First-principles data

We ran MACE-MPA-0 (machine-learned potential) on EuMgSb (I4/mmm) and found that its bulk modulus B0 is 42 GPa.
When ZnTe (R3m) is calculated with optB88-vdW, the bulk modulus B0 is 53 GPa. In experiments on ZnTe (cubic ZnS type, F-43m), the bulk modulus is 51 GPa (mean cation polyhedral modulus, equals crystal's by symmetry).